Simulation summary

| crystal | symmetry | system | method | remark | result |
|---|---|---|---|---|---|
| Al3Hf | I4/mmm, #139 | freestanding [001]-oriented nanowire, 0.77 nm in diameter,, D022 structure, 24 atoms per repeat, as Al18Hf6 | r²SCAN | partly reconstructed from the ideal cut; magnetic here, unlike the bulk, perhaps spuriously | mean relative bond-length change Δd/d0 on relaxing the ideal bulk-truncated structure 1.3 %; largest center-to-center distance between atoms across the nanowire 6.9 Å |
| GaN (P63mc) with Hf on 6.25% of the Ga sites (2.7×10²¹ cm⁻³) | - | periodic array of neutral dopants, at the undoped r2SCAN lattice, no spin-orbit coupling | TASK on r²SCAN geometries | not checked against measurements | Ē_d − EV of the lowest Hf d level in the CB 5.04 eV; minimum energy of the lowest Hf d level in the CB, measured from the valence band maximum 4.82 eV; E_top of the lowest Hf d level in the CB above Ev 5.39 eV; electron filling of the lowest Hf d-derived level in the conduction band 0.0 %; PDOS weight on Hf of the lowest Hf-d conduction-band level 54 % |